Computed values

a free-standing (011) film of 8 cation layers cut from monoclinic (P21/c) ZrO2, with 1 HCl taken up on each face per 38 Å² cell by LDA on r²SCAN+rVV10 geometries (remark: not checked against measurements) → surface formation energy (mean of both faces, relative to the crystal and free HCl at 0 K) 0.5 J/m², relative energy (references: bulk monoclinic P21/c and free HCl, 0 K) 159.9 meV per cation, adsorption energy per HCl relative to the bare film (negative if favorable) -2.720 eV
e + CuCl(PH3) → Cl + Cu(PH3)+ + 2e (dissociative ionization, gas phase) by B2GP-PLYP-D3(BJ)//ωB97X-D3(BJ) (remark: not checked against measurements) → thermochemical threshold at 0 K 10.81 eV